Calculated properties

r2SCAN gives In3AuAgIrY3 (P-6) a mean atomic volume of 22.3 Å³ per atom.
r²SCAN+rVV10 predicts that HfAg2I8 (C2/m) has a mean atomic volume of 40.3 Å³ per atom.
r²SCAN+rVV10 predicts that Nb2CuS6 (C2/m) has a mean atomic volume of 19.3 Å³ per atom.
r²SCAN+rVV10 predicts that AcSeS (P2_1/c) has a mean atomic volume of 26.5 Å³ per atom.
r²SCAN+rVV10 predicts that C20H24N2O6S2 (P-1) has a mean atomic volume of 9.0 Å³ per atom.
r²SCAN+rVV10 predicts that TiAuCsSe3 (C2/m) has a mean atomic volume of 31.1 Å³ per atom.
r2SCAN predicts that K2TlNpO5 (Immm) has a mean atomic volume of 18.4 Å³ per atom.
r²SCAN+U gives CrInCu2O4 (P-3m1) a mean atomic volume of 12.3 Å³ per atom.